DFT results

[HSE06 hybrid DFT] orthorhombic BaPbO3, neutral Xe in an interstitial position, 30-atom cell, from the pure elements (remark: doubtful: it includes the strain energy of another functional's geometry): E_form = 8.2 eV
[DFT (PBEsol)] MgIr4Zn2Ga in P4/mmm, tetragonal, neutral Zn vacancy (site 1 of 2), 32-atom cell, from the pure elements: E_form = 2.9 eV
[SOGGA11] Sc3Ti5N8 in R-3m, neutral N vacancy (next to 3 Sc and 3 Ti), 32-atom cell, from the pure elements (remark: doubtful: it includes the strain energy of another functional's geometry): E_form = 3.2 eV
[MACE-MPA-0 (machine-learned potential)] MgCdZn4S6 in R3, rhombohedral, neutral S vacancy (next to 1 Cd, 1 Mg and 2 Zn), 48-atom cell, from the pure elements: E_form = 3.1 eV
[r2SCAN+D3(BJ)] MgCd5STe5 in P3m1, trigonal, neutral Te vacancy (site 4 of 5), 36-atom cell, from the pure elements (remark: doubtful: it includes the strain energy of another functional's geometry): E_form = 3.1 eV
[HSE06 hybrid DFT] La5Y3Sb8 in R-3m, neutral Y-on-La antisite (site 1 of 3), 32-atom cell, from the pure elements (remark: doubtful: it includes the strain energy of another functional's geometry): E_form = 0.2 eV
[DFT (PBEsol)] AgAlSnSe4 in Imma, neutral Sn vacancy, 28-atom cell, from the pure elements (remark: doubtful): E_form = 3.7 eV
[PET-OMat-S (machine-learned potential)] SnGe3 in R3m, neutral Ge vacancy (site 4 of 6), 32-atom cell, Ge-rich: E_form = 2.3 eV
[PET-OMat-S (machine-learned potential)] Sc5Pd2Au in I4/mcm, neutral Sc-on-Au antisite, 32-atom cell, from the pure elements: E_form = 2.2 eV
[r2SCAN meta-GGA] Sc3ZnO in P6_3/m, hexagonal, neutral O vacancy, 30-atom cell, from the pure elements: E_form = 6.4 eV
[r2SCAN+D3(BJ)] In7GaAs6Sb2 in Pm, neutral In vacancy (site 2 of 7), 32-atom cell, from the pure elements (remark: doubtful): E_form = 2.8 eV
[PET-OMat-S+D3(BJ) (machine-learned potential)] GaBP2 in Pmc2_1, orthorhombic, neutral B vacancy, 32-atom cell, from the pure elements: E_form = 2.7 eV